DFT results

compound & system & functional & remark & result \\
\hline
a-InGaZnO4 at a low density of 4.75 g/cm³ & O atom (neighbours Zn at 2.05 Å (which has 4 O), Zn at 2.05 Å (4 O), In at 2.10 Å (5 O), In at 2.21 Å (5 O)), defect-free, quenched sample 4, 1 eV broadening, energy scale calibrated to ZnO's measured peak & r2SCAN with half a core hole & not checked against measurements; a learned potential made the glass & σ_peak (O K-edge absorption, 1st of 4 peaks) 0.92 Mb; maximum cross-section σ_max of O K-edge absorption peak 2 of 4 1.14 Mb; O K-edge XANES intensity at the top of peak 3 of 4 (as a cross section) 1.03 Mb; O K-edge NEXAFS peak height (absolute cross section, 4th of 4 peaks) 0.46 Mb \\
GaN(10-10), with one OH on each top Ga and one H on each top N & etch step *Ga + *OH + HF(g) + H2O(g) → *Ga-F + H2O(g) + H2O(g) (HF turning OH into H2O, with H2O as the proton's relay), 0.99 nm² cell & r2SCAN+rVV10 & - & transition-state imaginary frequency ν‡ (lower limit) 520 cm-1 \\